Calculated properties

Si/Ti-terminated Ti₅Si₃(0001) with one outermost Si atom replaced by W
functional: rev-vdW-DF2
remark: this method missed its lab check on pure metals
W-for-Si substitution energy vs. solid tungsten and silicon: 2.99 eV

alpha-silicon nitride, interstitial Al atom
functional: DFT (r2SCAN)
d_min(Al–N), q = -5: 1.81 Å

HfO2 in Pca21, interstitial O, charge 0, at a 3-fold site of O, C1 symmetry, local vibrational mode: the only one, mainly a stretch of O-O
functional: PBEsol at r²SCAN's lattice
remark: its lab check passed, but had no case like this
harmonic frequency: 914 cm⁻¹

alpha-quartz silica in P3₂21, S at the O position adjacent to C at the O position, charge +1, spin 1/2, about C1 symmetry, nucleus: O with 2 Si at 1.58 to 1.63 Å, 3.98 Å from the atom with the most spin
functional: r²SCAN on HSE06 geometries
electric quadrupole interaction constant eQV_zz/h of O-17: -5.11 MHz
Voronoi spin population of the atom: 0.012 electrons

gaseous BCl2(NMe2), name: dichloro(dimethylamino)borane
functional: G0W0@ωB97X-D3(BJ)//ωB97X-D3(BJ)
EB of occupied level 13 (numbered from the HOMO, degenerate levels grouped): 17.8 eV

CH3CH2O adsorbed on Ru(0001) precovered with 1.3 dmbd per nm², 1.59 nm² cell, dmbd: 2,3-dimethylbutadiene
functional: rev-vdW-DF2
d_min(O–Ru), adsorbate O to surface Ru: 2.17 Å
longest carbon-hydrogen bond length in the adsorbate: 1.11 Å
intra-adsorbate C–C bond length: 1.51 Å
intra-adsorbate C–O bond length: 1.44 Å

V_O near the amorphous-Al₂O₃/ZnO(112̄0) interface, within a-Al₂O₃, 2.3 Å beyond interface 2, first shell of 3 Al
functional: hybrid DFT (HSE06)
remark: one site in one model; one charge is only metastable; not converged with the cell's size; this method missed its lab check
trap energy ET − EV for the +1/0 transition, with respect to the ZnO valence band: 2.65 eV
E_CBM(ZnO) − ε(+1/0): -0.13 eV
+1/0 CTL referenced to the VBM of amorphous Al₂O₃: 3.11 eV
depth of the (+1/0) defect level below the conduction band edge of amorphous Al₂O₃: 2.33 eV

PtAl2 in Fm-3m, free-standing 1.08 nm thick (100) film, 7 atomic layers, both faces Al-terminated
functional: DFT (r2SCAN)
relaxed interlayer spacing d_1,2 (layers numbered from the top): 1.294 Å
relaxed interlayer spacing d_2,3 (layers numbered from the top): 1.577 Å
relaxed interlayer spacing d_3,4 (layers numbered from the top): 1.477 Å

wet-etch step in which aqueous F⁻ breaks the Si-O bond of the SiO₂ cluster model Si(OH)F₂-OSiH₃, 4 additional explicit water molecules, 1 M etchant, associative mechanism
functional: r²SCAN-D4/SMD//B3LYP-D4
remark: this method missed its lab check
Δ‡G at 25 °C (greatest increase from the reactants or any preceding local minimum): 53.2 kJ mol⁻¹
lg(k/s⁻¹) per bond from Eyring theory at 25 °C and c(etchant) = 1 mol/L: 3.5

clean (11̄02) face of Al₂O₃ in the alpha phase, F atom (bonded to Al of the surface; accepting an H bond from O) of reacted HF (split into F (on Al) and H (on O)), areal coverage of 0.82 per square nanometer
functional: PBEsol ΔSCF on r²SCAN+rVV10 geometries
remark: its lab check passed, but had no case like this; other products may be lower
F 1s core-level binding energy (CLBE, from the surface's pre-adsorption vacuum level, aligned to one measured peak): 689.76 eV

pristine TiN (100) facet, surface Ti atom (bonded to H and 5 N; 0.1 Å below the adsorbate-free surface's top heavy atom) beside intact adsorbed AlHMe2, areal coverage of 0.86 per square nanometer
functional: r²SCAN+rVV10
Ti-H bond distance: 1.95 Å
minimum Ti–N bond length: 2.05 Å
longest Ti-N bond distance: 2.22 Å

diamond cubic silicon in Fd3̄m, Ir substitutional, M_tot = 0 μ_B at q = +1, M_tot = 1 μ_B at q = 0
functional: DFT (r2SCAN)
remark: such values missed their lab check
relaxation energy in charge state +1, from the equilibrium geometry of charge state 0: 0.12 eV
SHR in charge state +1, from the geometry of charge state 0: 7.5
effective phonon energy ħΩ in charge state +1, along the +1/0 configuration coordinate: 16 meV
relaxation energy in charge state 0, from the equilibrium geometry of charge state +1: 0.07 eV
SHR in charge state 0, from the geometry of charge state +1: 4.6
effective phonon energy ħΩ in charge state 0, along the +1/0 configuration coordinate: 16 meV